Computed values

## otherwise clean GaAs(110), reaction Ga(CH3)2* → GaCH3* + CH3* (decomposition of an adsorbed fragment; the group's CH3 moves to a surface Ga atom that is bonded to its site, and its Ga atom bonds to a surface As atom that is two bonds from its site) at two bonded surface atoms (Ga-CH3 and As-Ga(CH3)2), 1.35 nm² cell
r²SCAN+rVV10 results
remark: not checked against measurements
reaction energy (negative = exothermic): 0.26 eV

## bare Ru(0001), surface Ru atom (bonded to 9 Ru, and to C and Ni of the adsorbate; 0.1 Å above the adsorbate-free surface's top heavy atom; one of 2 alike) beside the adsorbed product of the step Ni(CO)4 → Ni(CO)3* + CO*, coverage 0.99 per nm²
PBEsol ΔSCF on r²SCAN+rVV10 geometries results
remark: its lab check passed, but had no case like this; the product may have lower forms
EB(Ru 3d5/2) (EF = 0, calibrated to one experimental line): 279.90 eV
EB(Ru 3d5/2) − EB(substrate Ru 3d5/2): -0.10 eV